Relaxed structures from a DFT study of N on O's site next to Ta on Hf's site in HfZrO4 (Pc); polar orthorhombic phase, Hf and Zr in alternate (001) planes, on the O site with 2 Hf and 1 Zr at a mean 2.11 Å

They can include metastable forms, forms that only their symmetry keeps from distorting, and reference structures, such as a clean host or a free molecule. Many lattices were held, and may come from another functional. Learned potentials proposed many of the starting structures, and made any amorphous part.

A supercell with the defect (23 Hf, 1 N, 95 O, 1 Ta and 24 Zr atoms, charge +1, net moment 1 μB), relaxed in HSE06:
144
Lattice="-5.2731 -10.1022 5.0861 -5.25 5.0511 -10.1482 5.2808 -5.0511 -10.1641" pbc="T T T"
Zr -0.121 -1.172 -17.817
O -1.386 0.154 -16.49
O -1.33 -4.798 -16.442
N -0.67 -2.309 -15.916
Hf -2.426 -6.228 -15.22
Ta 0.231 -3.955 -15.224
Hf -2.461 -1.152 -15.199
O -3.777 -5.21 -13.959
O -1.101 -4.859 -13.991
O -1.173 0.17 -13.968
O -3.82 -0.166 -13.945
O 0.683 -2.904 -13.514
O -4.537 -7.917 -13.424
O -1.908 -7.215 -13.427
O -4.549 -2.864 -13.423
O -1.945 -2.148 -13.369
Zr -2.765 -8.912 -12.681
Zr -0.125 -6.257 -12.664
Zr -5.406 -6.239 -12.677
Zr 2.511 -3.866 -12.692
Zr -2.776 -3.842 -12.657
Zr -0.143 -1.193 -12.688
Zr -2.771 1.193 -12.668
O -4.038 -10.327 -11.399
O -1.403 -9.926 -11.408
O -4.038 -5.236 -11.402
O 1.239 -5.229 -11.418
O -1.402 -4.88 -11.421
O 3.865 -4.868 -11.424
O -4.031 -0.181 -11.388
O -1.391 0.178 -11.411
O -3.342 -7.92 -10.875
O -5.979 -7.262 -10.877
O -0.713 -7.256 -10.879
O -3.351 -2.858 -10.861
O 1.908 -2.838 -10.92
O -5.982 -2.2 -10.859
O -0.713 -2.208 -10.881
O -3.342 2.202 -10.873
Hf 2.824 -6.225 -10.159
Hf -2.441 -11.28 -10.138
Hf -5.073 -8.934 -10.144
Hf 0.192 -8.932 -10.147
Hf -2.444 -6.233 -10.146
Hf -5.081 -3.884 -10.142
Hf 0.194 -3.875 -10.148
Hf -2.437 -1.177 -10.146
Hf -5.071 1.18 -10.133
O -3.822 -10.292 -8.88
O -1.188 -9.938 -8.895
O -3.818 -5.234 -8.885
O 1.451 -5.231 -8.89
O -6.451 -4.875 -8.877
O -1.185 -4.878 -8.894
O 4.078 -4.862 -8.911
O -3.812 -0.186 -8.858
O -6.451 0.179 -8.864
O -1.188 0.183 -8.888
O -4.55 -7.925 -8.353
O -1.912 -7.239 -8.353
O 3.361 -7.23 -8.351
O 0.721 -2.869 -8.363
O -1.914 -2.185 -8.354
O -4.527 2.187 -8.359
O -1.926 -12.283 -8.343
O 0.724 -7.923 -8.349
O -7.181 -7.234 -8.341
O -4.554 -2.875 -8.346
O -7.187 -2.169 -8.327
Zr -0.141 -11.286 -7.605
Zr -2.78 -8.921 -7.605
Zr 2.486 -8.909 -7.621
Zr -5.408 -6.242 -7.601
Zr -0.148 -6.236 -7.606
Zr -8.043 -3.87 -7.597
Zr -2.775 -3.87 -7.609
Zr 2.49 -3.866 -7.608
Zr -5.413 -1.206 -7.616
Zr -0.143 -1.186 -7.615
Zr -2.769 1.188 -7.61
O -4.04 -10.283 -6.33
O 1.256 -10.279 -6.337
O -1.396 -9.919 -6.335
O -9.3 -5.222 -6.318
O -4.038 -5.229 -6.329
O 1.223 -5.23 -6.328
O -6.668 -4.864 -6.323
O -1.408 -4.872 -6.331
O -4.077 -0.16 -6.297
O -1.425 0.165 -6.333
O -0.718 -12.297 -5.803
O -3.348 -7.904 -5.8
O 1.951 -7.893 -5.804
O -0.703 -7.251 -5.793
O -5.985 -7.247 -5.787
O 1.917 -2.859 -5.802
O -8.61 -2.842 -5.784
O -3.358 -2.84 -5.809
O -5.984 -2.182 -5.796
O -0.712 -2.204 -5.8
O -3.385 2.138 -5.719
Hf 0.19 -13.963 -5.075
Hf -2.447 -11.275 -5.073
Hf -5.076 -8.925 -5.067
Hf 0.198 -8.924 -5.065
Hf -7.709 -6.223 -5.062
Hf -2.445 -6.231 -5.065
Hf -5.079 -3.875 -5.07
Hf 0.184 -3.877 -5.065
Hf -2.419 -1.203 -5.058
O -3.822 -10.278 -3.809
O -1.18 -9.926 -3.814
O -9.086 -5.219 -3.801
O -3.827 -5.227 -3.809
O -6.456 -4.869 -3.801
O -1.195 -4.873 -3.804
O -3.81 -0.174 -3.819
O -1.183 0.173 -3.808
O -1.927 -12.286 -3.281
O -4.563 -7.92 -3.268
O -7.201 -7.227 -3.254
O -1.93 -7.23 -3.265
O -4.553 -2.867 -3.276
O 0.708 -2.865 -3.272
O -1.921 -2.183 -3.269
Zr -2.79 -8.915 -2.524
Zr -5.422 -6.238 -2.523
Zr -0.159 -6.236 -2.517
Zr -2.785 -3.874 -2.526
Zr -0.143 -1.184 -2.525
O -1.42 -9.926 -1.253
O -4.055 -10.283 -1.25
O -4.052 -5.233 -1.249
O -1.418 -4.869 -1.244
O -3.367 -7.901 -0.714
O -6.022 -7.27 -0.723
O -3.362 -2.85 -0.72
O -0.722 -2.194 -0.709
Hf -2.457 -11.284 0.012
Hf -5.088 -8.928 0.015
Hf -2.46 -6.229 0.011
O -3.83 -10.28 1.273
O -3.835 -5.227 1.27
O -4.567 -7.919 1.809
